According to r2SCAN+rVV10, the etch step (*O)3SiF + HF(g) + H2O(g) → (*O)2SiF2 + *OH + H2O(g) (HF breaking the Si-O back bond, with H2O as the proton's relay) on amorphous SiO$_2$ with 1.4 × 10¹⁴ free OH groups/cm² (Si center, neighbors before reaction F (1.58 Å), O (1.62 Å), O (1.64 Å) and O (1.66 Å), scission of the 1.66 Å bond, 1.45 nm² cell) (remark: one patch of a glass that a learned potential made; one site of one small amorphous model; the surface is metastable, as it has a lower form; so low a frequency is only rough) has a transition-state imaginary frequency ν‡ (lower limit) of 121 cm⁻¹.